formula	symmetry	case	theory	¹⁷O nuclear quadrupole coupling e²Qq/h [MHz]	local spin population from Voronoi analysis [electrons]
monoclinic ZrO2	P21/c	Nb on Zr's site next to Si on Zr's site, charge 0, spin 1/2, about C1 symmetry, nucleus: O with 1 Nb at 2.01 Å and 2 Zr at 2.09 to 2.13 Å, 2.01 Å from the atom with the most spin	r2SCAN on HSE06 geometries	2.24	0.034